Calculated properties

Formula, Symmetry, Case, Method, Remark, Result
Ir3RhIn4, "I4/mmm, no. 139", -, DFT (LDA), -, DOS near EF (about ±0.4 eV) 0.499 states/eV per atom
FeCo3Ni4, "R3m, no. 160", -, DFT-PBEsol, -, bulk elastic modulus 226 GPa
(100) YPdAuAg surface, "I-4m2, no. 119", slab thickness = 4.2 Å, DFT-PBEsol, doubtful, DOS near EF (about ±0.2 eV) 0.472 states/eV per atom
Cs2NaMnH6, P-3m1, -, optB86b-vdW, doubtful: it includes the strain energy of another functional's geometry, formation energy from the elements -0.17 eV per atom
MgZrCo, "Cmcm, no. 63", -, DFT-PBEsol, -, lowest q = 0 optical phonon frequency ν_opt (minus sign if imaginary) 93.91 cm^-1
(001) Rb2CdF4 surface, "I4/mmm, no. 139", slab thickness = 20.7 Å, TASK, -, ionization energy 5.79 eV
monoclinic AlNbO4, C2/m, "Cd substituting for Al, 1 in 6", DFT-PBEsol, -, net spin magnetization integrated over the cell 1 μ_B; largest on-site spin moment 0.281 μ_B
KAsSeO6, P312, "(11-20) surface, 9.7 Å film", DFT-HSE06, -, electron affinity (EA) 4.16 eV